Computed values

At the SevenNet-0 (machine-learned potential) level, monoclinic Fe4Ga4SiGe (space group C2/m, no. 12) (remark: not the ground state) shows a volume of 14 Å³/atom.